Crystal & System & Functional & Least positive Hirshfeld charge on one Cu atom [e] & Most positive Hirshfeld charge on one Cu atom [e] & Least positive Hirshfeld charge on one F atom [e] & Most positive Hirshfeld charge on one F atom [e] & Lowest Hirshfeld spin population on one Cu atom & Highest Hirshfeld spin population on one Cu atom \\
\hline
gaseous [(CuF)2]⁻ & doublet, anion of: copper monofluoride dimer & ωB97X-D3(BJ) & -0.23 & 0.17 & -0.53 & -0.41 & 0.06 & 0.89 \\